Simulation summary

BiSbS3, 2D slab
functional: rSCAN
remark: doubtful: it includes the strain energy of another functional's geometry
alloy formation energy referenced to the corresponding Sb2S3 and Bi2S3 sheets: 10.43 meV atom⁻¹